Computed values

Compound  Space group  Theory  Result
rhombohedral cesium potassium manganese chloride (Cs$_2$KMn$_3$Cl$_9$)  No. 160  r²SCAN+U+rVV10  electrons per atom (filled shells, Cl 3p) 5.7; band centre from the valence band top (filled shells, Cl 3p) -2.24 eV
tetragonal CH$_2$N$_4$O  No. 92  r²SCAN+rVV10  electrons per atom (filled shells, N 2p) 3.4; band centre from the valence band top (filled shells, N 2p) -5.09 eV